Computed values

Formula	Symmetry	Case	Theory	Remark	Result	expt.
RuNiCu	Imm2	(010) surface, 3.6 Å film	PBEsol	-	work function Φ 5.10 eV	-
ordered PdSe0.75S1.25	P3m1	-	rev-vdW-DF2	doubtful: it includes the strain energy of another functional's geometry	E_form -0.32 eV per atom	-
SnNi2Se3 (0001) surface	P-3m1	5.1 Å thick film	r2SCAN	-	D(E) averaged from about 0.2 eV below to about 0.2 eV above EF 0.618 states/eV per atom	-
Ta3W2N5	Amm2	point defect Ta_W^{0} (site 1 of 2), 50-atom simulation cell	r2SCAN	-	average displacement of first-nearest-neighbor atoms away from the defect site 0.003 Å; max. displacement of host atoms 0.015 Å	-
TiMo6Co	C2/m	point defect Co_Mo^{0} (next to 2 Co, 10 Mo and 2 Ti), 24-atom simulation cell	r2SCAN+rVV10	-	D(E) averaged from about 0.4 eV below to about 0.4 eV above EF 0.749 states/eV per atom; spin polarization near the Fermi level 7.00 %; net magnetic moment of the simulation cell (spin only) 8.535 μ_B; maximum atom-resolved spin moment 1.937 μ_B	-
PbGe2F6 (010) surface	C2/m	6.9 Å thick film	r2SCAN	-	nearest-neighbor distance averaged over all atoms 1.929 Å; slab thickness between the outermost nuclei 5.687 Å; closest atom–atom distance 1.848 Å	-
tetragonal yttrium dicarbide	-	point defect F_C, on 1 of 16 sublattice sites	r2SCAN	-	D(E) averaged from about 0.4 eV below to about 0.4 eV above EF 0.234 states/eV per atom	-
D019 WIr3	-	point defect As_W, on 1 of 6 sublattice sites	PET-MAD-S 1.6 (machine-learned potential)	-	substitution energy 2.13 eV	-
cubic strontium ferrate(IV)	-	-	PBEsol	-	maximum atom-resolved spin moment 2.547 μ_B	ordered moment = 2.7 μB (perovskite, for Fe, 77 K, helical spin structure)
Rh3Pt	P63/mmc	point defect v_Rh^{0}, 24-atom simulation cell	r2SCAN	-	average displacement of first-nearest-neighbor atoms away from the defect site -0.044 Å; max. displacement of host atoms 0.054 Å	-
ordered CdGeAs0.5P1.5	C2	-	r2SCAN	-	average distance from P to its 4 nearest neighbors 2.455 Å; average distance from As to its 4 nearest neighbors 2.535 Å	-
ytterbium oxyselenide (Yb2O2Se)	P-3m1	-	HSE06	doubtful: two programs disagree under PBEsol; 4f levels left out	calculated E_gap 3.03 eV	-
PdAsS	P213	P substituting for S, 1 in 8	r2SCAN	-	substitution energy 0.31 eV	-
Mg3Zn4O7	C2	point defect v_Mg^{0} (site 2 of 2), 28-atom simulation cell	r2SCAN	-	net magnetic moment of the simulation cell (spin only) 2 μ_B; maximum atom-resolved spin moment 0.404 μ_B	-
TaPt7	C2/m	neutral Ta-on-Pt antisite (next to 9 Pt and 3 Ta), 32-atom cell, Ta-rich	HSE06	doubtful: it includes the strain energy of another functional's geometry	defect formation enthalpy ΔHf -1.93 eV	-
ErPd3S4	Pm-3n	neutral Er vacancy, 32-atom cell	PBEsol	-	average displacement of first-nearest-neighbor atoms away from the defect site 0.090 Å; max. displacement of host atoms 0.090 Å	-
Ni3Zn4	P63/m	neutral C interstitial, 28-atom cell	r2SCAN	-	D(E) averaged from about 0.4 eV below to about 0.4 eV above EF 0.457 states/eV per atom	-
Hf3ZrC4	P4/mmm	(110) surface, 11.6 Å film	PBEsol	-	D(E) averaged from about 0.2 eV below to about 0.2 eV above EF 0.163 states/eV per atom	-
Sr8Ag (001) surface	I4/mmm	6.6 Å thick film	WC	-	D(E) averaged from about 0.2 eV below to about 0.2 eV above EF 0.699 states/eV per atom	-
MgMnBi2S4Cl2	C2/m	(010) surface, 7.7 Å film	HSE06	not the ground state	magnetic moment 0.50 μB per atom	-
scheelite-type YVO4	I41/a	Ge substituting for V, 25% Ge	HISS	-	net magnetic moment of the simulation cell (spin only) 1 μ_B	-
NiMoO4	Cmcm	(110) surface, 4.7 Å film	HSE06	-	magnetic moment 0.33 μB per atom	-
HRhS2	Pmn21	two-dimensional crystal, 3-layer-thick film	TM	-	directionally averaged hole effective mass (harmonic mean) 1.141 m_0	-
IrAu8	I4/mmm	-	HSE06	-	calculated E_gap 0.00 eV	-